With r2SCAN+U+rVV10, we obtain for CsMoCl3 [Cmcm] (element: Cl) a principal EFG component V_zz at Cl of -8.45 10²¹ V/m², a chlorine quadrupole asymmetry parameter of 0.23, a ³⁵Cl NQCC of 16.69 MHz and a chlorine-35 nuclear quadrupole resonance (NQR) frequency of 8.42 MHz. With r2SCAN+rVV10, we obtain for U₂Ca₃Cl₁₂ [P3̄] (element: Cl) a principal EFG component V_zz at Cl of -4.07 10²¹ V/m², a chlorine quadrupole asymmetry parameter of 0.81, a ³⁵Cl NQCC of 8.04 MHz and a chlorine-35 nuclear quadrupole resonance (NQR) frequency of 4.44 MHz.